Calculated properties

## thermal ALD of Ru on Ru(0001) from Ru(Me-amd)2(CO)2, then AlH3(N(CH3)3), doses: 10 Pa for 2 s then 100 Pa for 10 s, with 5 s purges, Me-amd: N,N'-dimethylacetamidinate
a mean-field microkinetic model on r2SCAN+rVV10//rev-vdW-DF2 (worse than guessing on published processes) results
remark: this model missed its lab check; the precursor already loosens a ligand as it lands; the model has no sink for the precursor's carbon, so any that stays limits growth; the cycles deposit an excess of the co-reactant's metal, with solid AlN favoured; the co-reactant alone keeps depositing its own metal
net per-cycle Ru growth at 300 °C: 0.062 atoms/nm²